First-principles data

Ag2S2O5 [Imm2]
functional: r2SCAN+rVV10
formation energy per atom: -0.82 eV atom⁻¹

monoclinic Ir1 Mo1 Ni1 Si2 [P2₁/m]
functional: r2SCAN
formation energy per atom: -0.51 eV atom⁻¹

triclinic C13 F4 K1 N1 Zn1 [P1], no spin
functional: r2SCAN+rVV10
formation energy per atom: -0.71 eV atom⁻¹

BaRuI6 [P-1]
functional: r2SCAN
formation energy per atom: -0.83 eV atom⁻¹

tetragonal Cl2 Cu1 [I4₁/a]
functional: r2SCAN
formation energy per atom: -0.73 eV atom⁻¹
experimental value: Cl2 Cu1 (C2/m): formation enthalpy -0.7604 eV/atom (298 K)

SrCuIn5 [I4mm]
functional: r2SCAN
formation energy per atom: -0.30 eV atom⁻¹

orthorhombic As1 Fe1 Li1 O4 [C222₁]
functional: r2SCAN+U
formation energy per atom: -1.75 eV atom⁻¹

orthorhombic As1 Sb1 Zn2 [P2₁2₁2₁]
functional: r2SCAN+rVV10
formation energy per atom: -0.10 eV atom⁻¹

Fe2IrB2 [P4/mbm]
functional: r2SCAN
formation energy per atom: -0.17 eV atom⁻¹

triclinic F7 Pt1 Ti1 [P1]
functional: r2SCAN+rVV10
formation energy per atom: -2.60 eV atom⁻¹

triclinic As4 Ba2 Mo1 Sn1 [P1̄]
functional: r2SCAN
formation energy per atom: -0.62 eV atom⁻¹

triclinic B1 Mn1 O5 Y1 [P1̄]
functional: r2SCAN+U
formation energy per atom: -2.80 eV atom⁻¹

tetragonal Co2 Fe3 [I4/mmm]
functional: r2SCAN
formation energy per atom: -0.19 eV atom⁻¹

trigonal Mn1 Mo1 Sb2 [P3m1]
functional: r2SCAN+rVV10
formation energy per atom: -0.07 eV atom⁻¹

orthorhombic Ga1 Ge1 In1 Te1 [Pmma]
functional: r2SCAN+rVV10
formation energy per atom: -0.15 eV atom⁻¹

antiperovskite Co₃SnC
functional: PBEsol
formation energy per atom: -0.06 eV atom⁻¹

monoclinic Mg3 O8 Ti3 [C2/c]
functional: r2SCAN+U
formation energy per atom: -3.16 eV atom⁻¹

triclinic C2 La2 Rh3 [P1]
functional: r2SCAN
formation energy per atom: -0.52 eV atom⁻¹

CsPbBSe3 [P213]
functional: r2SCAN+rVV10
formation energy per atom: -0.74 eV atom⁻¹

orthorhombic Co1 Hf1 O6 Sn1 [P2₁2₁2₁]
functional: r2SCAN+U+rVV10
formation energy per atom: -2.20 eV atom⁻¹

hexagonal Ca1 Cu1 O2 [P6₁22]
functional: r2SCAN+U
formation energy per atom: -1.88 eV atom⁻¹

monoclinic N6 P3 Sc1 [P2₁], no spin
functional: r2SCAN+rVV10
formation energy per atom: -0.96 eV atom⁻¹

Be7Ni8Cr14Sn2O40 [Pm]
functional: r2SCAN
formation energy per atom: -2.13 eV atom⁻¹

monoclinic Cl6 Cu2 Ni1 [C2/m]
functional: r2SCAN+U
formation energy per atom: -0.80 eV atom⁻¹

orthorhombic SiS2 [Ibam]
functional: vdW-DF-cx
formation energy per atom: -0.66 eV atom⁻¹
experimental value: formation enthalpy -250.6 kJ/mol, or -0.8658 eV/atom (298 K)

triclinic B28 C3 [P1]
functional: r2SCAN
formation energy per atom: -0.04 eV atom⁻¹

BaFe2S4 [Fddd]
functional: r2SCAN
formation energy per atom: -1.17 eV atom⁻¹

trigonal In1 N1 Sc1 [P3m1]
functional: r2SCAN
formation energy per atom: -1.10 eV atom⁻¹

L12 Ni₃Ge
functional: r2SCAN
formation energy per atom: -0.24 eV atom⁻¹
experimental value: formation enthalpy -117 kJ/mol

trigonal Pt2 Se4 Te1 [P3m1]
functional: r2SCAN+rVV10
formation energy per atom: -0.35 eV atom⁻¹

hexagonal Au1 Cs1 [P6₃/mmc]
functional: r2SCAN
formation energy per atom: -0.36 eV atom⁻¹

tetragonal Au2 O6 Ru1 [P4̄n2]
functional: r2SCAN+U
formation energy per atom: -0.36 eV atom⁻¹